Crystal & Case & Method & Remark & Result \\
\hline
non-crystalline In–Ga–Zn oxide with [In]:[Ga]:[Zn] = 1:1:4 & O atom (of a hydroxyl; neighbours Zn at 2.02 Å (which has 4 O), In at 2.10 Å (4 O), Zn at 2.34 Å (5 O); H at 1.009 Å; 1.01 Å from the defect) at interstitial H (charge -1; as a hydroxyl; nearest metals In at 2.5 Å, Zn at 2.7 Å, Zn at 2.7 Å, Zn at 2.7 Å and Zn at 2.7 Å) & r2SCAN ΔSCF & a learned potential made the glass; metals trap two of the electrons, and in HSE06 such forms are almost never as stable as charge +1; includes a lasting rearrangement of the glass; without the cell's charged background, about 0.2 eV higher per unit of positive charge & O 1s chemical shift in binding energy, referenced to the average of all O sites in the defect-free film 0.28 eV \\
a-SiO2 (4.1 OH/nm²) & reaction O-[C3H9Si]* + SiH(NMe2)3 → O-SiH(NMe2)2* + [C3H9Si]NMe2 (SiH(NMe2)3 = tris(dimethylamino)silane) at a full inhibitor layer of (dimethylamino)trimethylsilane (bound by SiMe3(NMe2) + H* → SiC3H9* + C2H7N; 2.8 per nm²), 1.45 nm² cell, gas at 10 Pa & transition-state theory on ωB97M-V//r2SCAN+rVV10 & not checked against measurements; one patch of a glass that a learned potential made; the slab has a lower form; with estimated vibrations & base-10 logarithm of the per-site net rate in s⁻¹ at 150 °C, assuming no competing reactions -27.2; base-10 logarithm of the per-site net rate in s⁻¹ at 250 °C, assuming no competing reactions -22.7; base-10 logarithm of the per-site net rate in s⁻¹ at 350 °C, assuming no competing reactions -19.6 \\
bare a-InGaZnO4 & C atom (bonded to 3 H and Si; one of 3 alike) of intact adsorbed SiHMe3, coverage 0.86 per nm² & PBEsol ΔSCF on r2SCAN+rVV10 geometries & not checked against measurements; one small patch, and a learned potential made the glass; at best metastable, as a reacted form is lower & core-level C 1s binding-energy shift (relative to C bonded to 3 H and Si in gaseous SiHMe3) 0.05 eV \\
Ru(0001) surface with a 1/4 ML p(2×2) oxygen adlayer in hcp hollow sites & Sn atom (in C6H18N3Sn; bonded to 3 N, and to 2 Ru of the surface) of reacted Sn(NMe2)4 (split into C6H18N3Sn (on Ru) and C2H6N (on Ru)), coverage 0.99 per nm² & PBEsol ΔSCF on r2SCAN+rVV10 geometries & its lab check passed, but had no case like this; its calibration, in a metal, may not carry over; other products may be lower & Sn 3d5/2 core-level binding energy (CLBE, Fermi-level reference, aligned to one measured peak) 485.45 eV \\
ScF3(100) at its sixfold site & reaction Sc* + 3 F* + 3 HCl(g) → Sc vacancy + ScCl3(g) + 3 HF(g) at a top Sc atom (originally bonded to 6 F), 1.62 nm² cell & ωB97M-V//r2SCAN+rVV10 & r2SCAN+rVV10 missed its lab check on which materials etch; includes a rearrangement of the surface; the vacancy's form may be peculiar to r2SCAN+rVV10 & energy change of the overall reaction per etched atom 5.00 eV \\
a free-standing (-201) film of 6 cation layers cut from β (C2/m) Ga2O3 & indexed on a 12.2 × 3.0 × 5.8 Å cell, 2×1 cell, with 2 HF taken up on each face per 45 Å² cell & r2SCAN+rVV10 & not checked against measurements; sensitive to the arrangement of H & absolute vacuum-level difference between the two surfaces 0.00 eV; change in ionization potential relative to the bare film (from the bulk VBM, averaged over both surfaces) -1.24 eV \\
reaction Rh(acac)(CO)2(g) + 19/2 O3(g) → Rh(s) + 3 CO2(g) + 4 CO(g) + 19/2 O2(g) + 7/2 H2O(g) & acac: acetylacetonate & r2SCAN+rVV10//rev-vdW-DF2 & this method missed its lab check, putting depositions too far uphill & electronic reaction energy ΔE_r -32.47 eV; Δ_rG at 200 °C, p_i = 1 bar for every gas -39.22 eV; Δ_rG at 300 °C, p_i = 1 bar for every gas -40.60 eV; Δ_rG at 400 °C, p_i = 1 bar for every gas -41.96 eV \\
monoclinic (P21/c) HfO2 with Be on 9.38% of the cation sites and compensating vacancies on 4.69% of the O sites & stress-free, one quasi-random Hf29Be3O61 cell & r²SCAN & not checked against measurements; the polar phase is strongly distorted; a more distorted form of the stress-free polar phase is lower & relative energy with respect to the ferroelectric Pca2_1 phase -73.2 meV per formula unit \\